Computed values

At the TASK level, Au on Si's site near the interface of pseudomorphic Si0.75Ge0.25 on Si(001) (2.0 Å into the Si from interface 1, Si coordination 4) (remark: one site in one model; shallow levels aren't counted) shows a charge state with minimum formation energy at the Si$_{0.75}$Ge$_{0.25}$ VBM of 0.00 e and a lowest-energy charge state with the Fermi level at the Si$_{0.75}$Ge$_{0.25}$ CBM of -2 e.